First-principles data

- Fr₂AsOF₅ [No. 107], neutral vacant francium site (Va_{Fr}), 36-atom cell, from the pure elements: optB88-vdW (remark: doubtful: it includes the strain energy of another functional's geometry) E_form 5.64 eV
- Ti₂CuAl₃ [No. 166], neutral titanium-on-copper antisite (Ti_{Cu}), 48-atom cell, from the pure elements: r2SCAN meta-GGA E_form 1.19 eV
- Ga₃PSb₂ [No. 156], neutral vacant phosphorus site (Va_{P}), 24-atom cell, from the pure elements: DFT-LDA (remark: doubtful: it includes the strain energy of another functional's geometry) E_form 2.37 eV
- InSnSe3 [P-1], neutral Se vacancy (next to 2 In and 1 Sn), 30-atom cell, from the pure elements: HSE06 hybrid DFT (remark: doubtful: it includes the strain energy of another functional's geometry) E_form 0.92 eV
- Ca₅Au₂Sn [No. 69], neutral vacant tin site (Va_{Sn}), 32-atom cell, from the pure elements: AM05 (remark: doubtful: it includes the strain energy of another functional's geometry) E_form 2.05 eV
- α-MoB2 [P6/mmm], neutral B vacancy, 24-atom cell, Mo-rich: r2SCAN+rVV10 (remark: doubtful: it includes the strain energy of another functional's geometry) E_form -0.78 eV
- In5Ga3P4As4 [R3m], neutral P vacancy (site 1 of 4), 48-atom cell, from the pure elements: r2SCAN+D3(BJ) (remark: doubtful: it includes the strain energy of another functional's geometry) E_form 3.02 eV
- Li2UN2 [P-3m1], neutral U vacancy, 30-atom cell, from the pure elements: PET-OMat-S (machine-learned potential) E_form 0.52 eV
- Fe₃Co₄Pt [No. 139], neutral iron-on-cobalt antisite (Fe_{Co}), 32-atom cell, from the pure elements: DFT (PBEsol) E_form 0.07 eV
- Zr₂Nb₂WC₅ [No. 8], neutral tungsten-on-niobium antisite (W_{Nb}) (site 2 of 2), 30-atom cell, from the pure elements: DFT (PBEsol) E_form 1.20 eV
- Ir₇Pt [No. 225], neutral oxygen interstitial (Oᵢ), 32-atom cell, Pt-rich: DFT-LDA (remark: doubtful: it includes the strain energy of another functional's geometry) E_form 1.78 eV
- CdAl₂SnO₆ [No. 164], neutral vacant oxygen site (Va_{O}) (next to 3 Al), 30-atom cell, from the pure elements: SevenNet-l3i5+D3(BJ) (machine-learned potential) E_form 5.95 eV
- Cs3As2Cl9 [P-3m1], neutral Cs vacancy (site 2 of 2), 28-atom cell, from the pure elements: DFT (PBEsol) E_form 4.59 eV
- RbAgPtF₆ [No. 149], neutral lithium interstitial (Liᵢ), 27-atom cell, from the pure elements: HSE06 hybrid DFT (remark: doubtful: it includes the strain energy of another functional's geometry) E_form -1.46 eV
- Cd₂Hg₂Zn₃Te₇ [No. 8], neutral vacant tellurium site (Va_{Te}) (site 5 of 7), 42-atom cell, from the pure elements: optB88-vdW (remark: doubtful: it includes the strain energy of another functional's geometry) E_form 0.98 eV
- Ta₅NbRu₆ [No. 12], neutral vacant ruthenium site (Va_{Ru}) (next to 2 Nb, 5 Ru and 6 Ta), 24-atom cell, from the pure elements: mBEEF (remark: doubtful: it includes the strain energy of another functional's geometry) E_form 2.83 eV
- Cu₂MoO₅ [No. 12], neutral vacant oxygen site (Va_{O}) (1-fold site), 32-atom cell, from the pure elements: r2SCAN+rVV10 (remark: doubtful: it includes the strain energy of another functional's geometry) E_form 4.14 eV
- MnFeSi₂ [No. 123], neutral manganese-on-iron antisite (Mn_{Fe}), 32-atom cell, from the pure elements: DFT (PBEsol) E_form 0.42 eV
- Hf6Ir5Rh [P-1], neutral Ir-on-Hf antisite (site 1 of 3), 24-atom cell, from the pure elements: r2SCAN meta-GGA E_form 3.05 eV
- K₃H₂GeNO₃ [No. 2], neutral vacant hydrogen site (Va_{H}) (site 2 of 2), 40-atom cell, from the pure elements: DFT-LDA (remark: doubtful: it includes the strain energy of another functional's geometry) E_form 2.97 eV
- ZrPtS₃Te [No. 156], neutral vacant zirconium site (Va_{Zr}), 24-atom cell, from the pure elements: r2SCAN+rVV10 E_form 8.80 eV
- V₃Mo [No. 225], neutral vacant molybdenum site (Va_{Mo}), 32-atom cell, V-rich: r2SCAN meta-GGA E_form 3.30 eV
- YSc₄In₃N₈ [No. 12], neutral vacant nitrogen site (Va_{N}) (next to 2 In, 2 Sc and 2 Y), 32-atom cell, from the pure elements: r2SCAN+D3(BJ) E_form 3.01 eV
- InGa₂N₂As [No. 156], neutral vacant arsenic site (Va_{As}), 24-atom cell, from the pure elements: DFT-LDA E_form 1.40 eV